Calculated properties

Formula  System  Method  Remark  Result
Hf(OH)3-NH2 in water  before any attack on the bond shown by the dash  B3LYP-D4/C-PCM  -  internuclear distance of the scissile Hf–N bond to the leaving group 2.054 Å
HfO2:N in the monoclinic P21/c phase, N on 3.12% of the anion sublattice, compensating V_O on 1.56% of sites  clamped to the polar phase's (001) plane at -2% biaxial strain, in its own lowest orientation, Hf32O61N2 cell  DFT (LDA)  not checked against measurements  mean static dielectric constant at fixed strain 16.7; static permittivity normal to the film at fixed strain, with its long axis along the film's normal and its twofold axis in the film's plane 14.6; average high-frequency dielectric constant ε_∞ 5.11; lowest principal static dielectric constant at constant strain 14.3; intermediate principal value of the clamped static dielectric tensor 17.6; maximum principal value of the clamped static dielectric tensor (constant strain) 18.1
bare β-Ga2O3(010)  Cl atom (bonded to 2 Ga of the surface) of reacted SiH2Cl2 (split into SiH2 (on O) and 2 × Cl (on Ga)), coverage 0.73 per nm²  PBEsol ΔSCF on r2SCAN+rVV10 geometries  not checked against measurements; the surface is metastable, as it has a lower form; other products may be lower  Cl 2p3/2 BE shift (reference: Cl attached to Si in SiH2Cl2 vapor) -0.93 eV
one-OH-one-H-per-dimer Si(100)-(2×1) with all OH on the same side of the row  etch step (*Si)2(*SiH)Si(OH) + HF(g) + H2O(g) → (*Si)2SiF(OH) + *SiH2 + H2O(g) (HF breaking the Si-Si dimer bond, with H2O as the proton's relay), 1.18 nm² cell  HSE06-D3(BJ)//r2SCAN+rVV10  not checked against measurements; the surface is metastable, as it has a lower form  total co-adsorption energy of the two molecules in the initial state, negative for binding -1.41 eV